Within LDA, ordered Ba₂Si₀.₅Ge₀.₅ [R3̄m] is found to have a minimum optical phonon frequency ω_min at the Γ point (imaginary modes negative) of 45.25 cm^-1. Pb₂AlTaO₆ [Fm3̄m] was studied in GGA-PBEsol, where its minimum optical phonon frequency ω_min at the Γ point (imaginary modes negative) equals 23.22 cm^-1, its ε_∞ (isotropic average) equals 6.582, its static refractive index n(0) averaged over directions equals 2.566 and its optical anisotropy Δn (n_e − n_o) equals 0.000. L12 TiRh₃ was studied in PET-MAD-S 1.6 (machine-learned potential), where its minimum optical phonon frequency ω_min at the Γ point (imaginary modes negative) equals 169.7 cm^-1. Within r²SCAN, SrCuCl₄ [I4/mcm] (remark: not the ground state) is found to have a minimum optical phonon frequency ω_min at the Γ point (imaginary modes negative) of 51.26 cm^-1.